Simulation summary

α-cristobalite SiO2(101) with 4.9 single silanols per nm², intact adsorbed HfI4, coverage 0.61 per nm²; r2SCAN on r2SCAN+rVV10 geometries; vacuum-level shift upon adsorption (vs. the adsorbate-free surface) 0.36 eV